LaBiO3 in R3c; r2SCANh; calculated band gap: 4.41 eV